Computed values

Calculations on the vacancy-H pair (V_O–H_i) in low quartz (SiO2) (charge -1, C1 symmetry, local vibrational mode: the highest of 2, mainly a stretch of Si-H) with PBEsol at r²SCAN's lattice yield a mode frequency (harmonic) of 1909 cm⁻¹.
With RPBE at r²SCAN's lattice, we obtain for the Pt-F pair (Pt_Si–F_i) in Si (charge +1, Cs but nearly C3v symmetry, local vibrational mode: the only one found about its light atoms, mainly a stretch of Si-F) (remark: further local modes may be missing) a vibrational wavenumber in the harmonic approximation using a cell with 64 sites and a single k point of 766 cm⁻¹.